DFT results

1. Cu3TbTe3 [R-3]: DFT (r2SCAN) density ρ 7.27 g cm⁻³, energy above the convex hull of competing phases 40 meV per atom; vs measured: Cu3TbTe3 (trigonal, P-3): density = 7.252 g/cm³ (X-ray)
2. GeNi2O4 [Fd-3m]: DFT (r2SCAN) density ρ 6.07 g cm⁻³, energy above the convex hull of competing phases -47 meV per atom, cohesive energy 5.01 eV per atom
3. As3NaSn3 [Pmc2_1]: r2SCAN+rVV10 density ρ 5.06 g cm⁻³, energy above the convex hull of competing phases 0 meV per atom, cohesive energy 3.22 eV per atom
4. Au2InTh2 [P4/mbm]: DFT (r2SCAN) density ρ 12.57 g cm⁻³, energy above the convex hull of competing phases -16 meV per atom, cohesive energy 4.93 eV per atom, D(EF) 0.70 per eV per atom
5. Dy4S4Te3 [C2/m]: DFT (r2SCAN) density ρ 6.33 g cm⁻³, energy above the convex hull of competing phases -1 meV per atom
6. AuPt8S8Sn7 [P1]: DFT (r2SCAN) density ρ 10.16 g cm⁻³, energy above the convex hull of competing phases 87 meV per atom, cohesive energy 4.51 eV per atom, D(EF) 0.31 per eV per atom
7. CrMn3Se6 [R-3]: DFT (r2SCAN) density ρ 5.44 g cm⁻³, energy above the convex hull of competing phases 43 meV per atom, cohesive energy 3.60 eV per atom, D(EF) 0.36 per eV per atom
8. BSZr2 MAX phase: DFT (r2SCAN) density ρ 5.65 g cm⁻³, energy above the convex hull of competing phases -49 meV per atom, cohesive energy 6.51 eV per atom, D(EF) 0.40 per eV per atom
9. zinc-blende GaAs [F-43m]: r2SCAN+rVV10 density ρ 5.33 g cm⁻³, energy above the convex hull of competing phases -437 meV per atom, cohesive energy 3.48 eV per atom; vs measured: density = 5.31 g/cm³ (zincblende, 300 K), cohesive energy = 146 kcal/mol
10. Ca2CdO6Te [P2_1/c]: r2SCAN+rVV10 density ρ 5.46 g cm⁻³, energy above the convex hull of competing phases -4 meV per atom, cohesive energy 4.79 eV per atom
11. La4Pd3Sn [Pmm2]: r2SCAN+rVV10 density ρ 7.65 g cm⁻³, energy above the convex hull of competing phases 57 meV per atom, cohesive energy 5.03 eV per atom, D(EF) 0.67 per eV per atom
12. BeCu2SiTe4 [I-42m]: r2SCAN+rVV10 density ρ 5.65 g cm⁻³, energy above the convex hull of competing phases 33 meV per atom, cohesive energy 3.54 eV per atom
13. CaFe2I8 [P-3m1]: DFT (r2SCAN) density ρ 4.16 g cm⁻³, energy above the convex hull of competing phases 22 meV per atom, cohesive energy 2.68 eV per atom
14. Al16AuO40Ti7 [Fmm2]: DFT (r2SCAN) density ρ 4.06 g cm⁻³, energy above the convex hull of competing phases 53 meV per atom, cohesive energy 6.35 eV per atom
15. Ga3Nb2Zr3 [P6_3/mcm]: DFT (r2SCAN) density ρ 7.35 g cm⁻³, energy above the convex hull of competing phases -9 meV per atom, cohesive energy 5.38 eV per atom, D(EF) 0.45 per eV per atom
16. CGaTi2 MAX phase: DFT (PBEsol) density ρ 5.52 g cm⁻³, energy above the convex hull of competing phases -23 meV per atom, D(EF) 0.32 per eV per atom
17. ScPd15Cu4 [P4/mmm]: revTPSS density ρ 11.14 g cm⁻³, D(EF) 1.00 per eV per atom
18. MgTe2 [P-3m1]: vdW-DF3-opt2 density ρ 5.37 g cm⁻³, energy above the convex hull of competing phases 268 meV per atom, D(EF) 0.82 per eV per atom
19. CaCl3K [Cmcm]: DFT (r2SCAN) density ρ 2.23 g cm⁻³, energy above the convex hull of competing phases -14 meV per atom, cohesive energy 3.92 eV per atom; vs measured: CaCl3K (chlorocalcite, Pnma): density = 2.155 g/cm³ (calculated from unit cell, X-ray)
20. O8Re2Zn [P-3m1]: r2SCAN+rVV10 density ρ 5.54 g cm⁻³, energy above the convex hull of competing phases -90 meV per atom, cohesive energy 5.42 eV per atom; vs measured: O8Re2Zn (phase not stated): density = 5.46 g/cm³
21. Li2O3Si [Cmc2_1]: DFT (r2SCAN) density ρ 2.55 g cm⁻³, energy above the convex hull of competing phases -42 meV per atom, cohesive energy 5.44 eV per atom; vs measured: density = 2.52 g/cm³
22. Sn2SbTe4 [C2/m]: r2SCAN+rVV10 density ρ 6.19 g cm⁻³, energy above the convex hull of competing phases 57 meV per atom, cohesive energy 2.98 eV per atom, D(EF) 0.35 per eV per atom
23. double perovskite Ca2CrO6Ta: r2SCAN+U density ρ 5.92 g cm⁻³, energy above the convex hull of competing phases -28 meV per atom
24. KPrSe4Si [P2_1]: DFT (r2SCAN) density ρ 4.22 g cm⁻³, energy above the convex hull of competing phases -43 meV per atom; vs measured: KPrSe4Si (phase not stated): density = 4.357 g/cm³ (single crystal, monoclinic, calculated from X-ray cell)
25. Hf2Si4Ti3 [P2_1/c]: DFT (r2SCAN) density ρ 7.11 g cm⁻³, energy above the convex hull of competing phases -71 meV per atom, cohesive energy 5.96 eV per atom, D(EF) 0.53 per eV per atom
26. AsHgLiO4 [I-4]: optB86b-vdW density ρ 5.54 g cm⁻³, energy above the convex hull of competing phases 40 meV per atom
27. Zr2O(PO4)2 [Cmce]: r2SCAN+rVV10 density ρ 3.75 g cm⁻³, energy above the convex hull of competing phases -29 meV per atom, cohesive energy 6.56 eV per atom
28. Nb3Se2 [I4/mmm]: optB86b-vdW density ρ 7.45 g cm⁻³, energy above the convex hull of competing phases 24 meV per atom, D(EF) 0.40 per eV per atom
29. KO12Th2V3 [C2/c]: r2SCAN+U density ρ 5.35 g cm⁻³, energy above the convex hull of competing phases -30 meV per atom
30. Y2CoGe4 [Amm2]: DFT (r2SCAN) density ρ 6.53 g cm⁻³, energy above the convex hull of competing phases 12 meV per atom, cohesive energy 4.72 eV per atom, D(EF) 0.44 per eV per atom
31. AsGa3SeTe2 [Cm]: r2SCAN+rVV10 density ρ 5.46 g cm⁻³, energy above the convex hull of competing phases 33 meV per atom, cohesive energy 3.28 eV per atom
32. Tl2HgSnTe4 [I-42m]: r2SCAN+rVV10 density ρ 7.90 g cm⁻³, energy above the convex hull of competing phases -17 meV per atom, cohesive energy 2.66 eV per atom